DFT results

Within r2SCAN+rVV10, CdAc6Si2S14 (space group P3) is found to have a number of electrons in occupied 4d states per Cd atom of 10, a mean energy of the filled cadmium 4d states measured from the valence band edge of -7.58 eV, a number of electrons in occupied 6d states per Ac atom of 1.8, a number of electrons in occupied 5f states per Ac atom of 0.5, a mean energy of the filled actinium 5f states measured from the valence band edge of -2.47 eV and a number of electrons in occupied 3p states per Si atom of 2.2.
Within r2SCAN+U, nickel oxide (space group Fm-3m) is found to have a number of electrons in occupied 3d states per Ni atom of 8.2, a mean energy of the filled nickel 3d states measured from the valence band edge of -2.61 eV, a number of electrons in occupied 2p states per O atom of 5.2 and a mean energy of the filled oxygen 2p states measured from the valence band edge of -3.19 eV.